DFT results

Q: What does HSE06@PBE give for SnPtS4 (P2/m) (under -2.25% of biaxial strain in the (001) plane ({10-10} on the underlying hexagonal axes))?
A: The theoretical maximum bandgap in the neighbourhood of the Fermi energy is 1.126 eV and the theoretical occupied-unoccupied gap is 1.126 eV.

Q: What does RPBE+D3 give for the (11-20) surface of wurtzite GaP (P63mc) (3.8 Å film) (remark: doubtful: it includes the strain energy of another functional's geometry)?
A: The surface energy per unit area is 0.74 J m-2.
In the lab, GaP (F-43m) shows a surface energy of 0.94 J/m² ((110) face, fracture energy, fracture experiments).

Q: What does PET-OMAD-S (machine-learned potential) give for a neutral silicon vacancy (V_Si) (site 4 of 4) in Ti3IrSi4 (Pm) (32-atom cell, from the pure elements)?
A: The energy of formation is 1.79 eV.

Q: What does DFT-PBE give for the B1 lead monotelluride(001) surface (16.1 Å film)?
A: The electron affinity χ is 3.84 eV.
Measurements on PbTe (Fm-3m) find an electron affinity of 4.6 eV.

Q: What does r2SCAN+D3(BJ) give for diantimony tritelluride (Sb2Te3) (Pnma)?
A: The harmonic mean of the directional hole effective masses is 1.509 m₀.
Experiment gives Sb2Te3 (trigonal, R-3m) a hole mass of 0.34 m_e (density-of-states).

Q: What does DFT-PBE give for the (100) surface of Sr2TiSnO6 (I4/m) (8.5 Å film)?
A: The electron affinity χ is 3.68 eV.

Q: What does DFT-r2SCAN give for a neutral Ir-on-In antisite (11-fold site) in LaIrIn5 (P4/mmm) (28-atom cell, from the pure elements) (remark: doubtful: it includes the strain energy of another functional's geometry)?
A: The energy of formation is 1.72 eV.

Q: What does DFT-PBEsol give for the TaMo5(010) surface (Cmmm) (20.2 Å film)?
A: The electron work function is 4.60 eV.

Task: estimate the DFT (LDA) result for a sheet of GeCrTe3.
Answer: ionization potential (IP) 5.10 eV

Q: What does DFT-PBE give for the La3LuO6(11-20) surface (P3m1) (7.7 Å film)?
A: The avg. NN distance r_NN is 2.243 Å, the distance between the top and bottom atomic planes of the slab is 6.334 Å and the shortest nearest-neighbor distance is 2.086 Å.

Q: What does DFT-r2SCAN give for WC-type niobium(III) nitride?
A: The near-Fermi-level density of states (DOS, window half-width ≈ 0.2 eV) is 0.089 states/eV per atom.

Q: What does DFT-PBE give for the Nb3VC2(11-20) surface (P3m1) (4.6 Å film)?
A: The surface energy per unit area is 2.92 J m-2.

Q: What does DFT-PBE give for the (11-20) surface of CoAg (R-3m) (6.8 Å film)?
A: The surface energy per unit area is 1.05 J m-2.

Task: estimate the DFT-PBE result for ZrP2S6 (P42/m).
Answer: E_f -0.69 eV per atom

Q: What does DFT-r2SCAN give for HfPtSi (Pnma) (remark: doubtful: it includes the strain energy of another functional's geometry)?
A: The E_f is -1.15 eV per atom.

Q: What does PBE+D3(BJ) give for a 2D form of BiSb5Te9 (Cm) (2 layers)?
A: The cleaving energy is 0.46 J m-2.